DFT results

Within r2SCAN+rVV10, a-C93H7 (2.508 g/cm3) (remark: a learned potential made the glass) is found to have a pressure in the simulation cell of 1.2 GPa.